tetragonal CuMg4Pt [I422]; DFT (r2SCAN); first-neighbor distance r(Pt–Cu): 2.65 Å; first-neighbor distance r(Mg–Pt): 2.72 Å
monoclinic FeMg3Mo4O24Sr8 [C2/m]; r2SCAN+U; first-neighbor distance r(Mo–O): 1.91 Å; first-neighbor distance r(Fe–O): 2.05 Å; first-neighbor distance r(Mg–O): 2.05 Å; first-neighbor distance r(Sr–O): 2.59 Å
LaMg6Sn2 [P4/mmm]; DFT (r2SCAN); nearest-neighbour Sn–Sn distance: 2.86 Å; first-neighbor distance r(Mg–Sn): 2.89 Å; nearest-neighbour Mg–Mg distance: 3.18 Å; first-neighbor distance r(La–Sn): 3.51 Å
trigonal AgBr9Cs3Tl2 [P-3m1]; r2SCAN+rVV10; first-neighbor distance r(Ag–Br): 2.74 Å; first-neighbor distance r(Tl–Br): 2.79 Å; first-neighbor distance r(Cs–Br): 3.93 Å
rhombohedral Cl6CrLiNa2 [R3]; r2SCAN+U; first-neighbor distance r(Cr–Cl): 2.36 Å; first-neighbor distance r(Li–Cl): 2.49 Å; first-neighbor distance r(Na–Cl): 2.74 Å
Ni2B [Fddd]; DFT (r2SCAN); nearest-neighbour B–B distance: 2.07 Å; first-neighbor distance r(Ni–B): 2.10 Å
Pd4AgTe [P21/m]; DFT (r2SCAN); first-neighbor distance r(Pd–Te): 2.59 Å; first-neighbor distance r(Pd–Ag): 2.82 Å
monoclinic Ac2Cs3PrSe6 [C2/m]; r2SCAN+rVV10; first-neighbor distance r(Pr–Se): 3.02 Å; first-neighbor distance r(Ac–Se): 3.12 Å; first-neighbor distance r(Cs–Se): 3.61 Å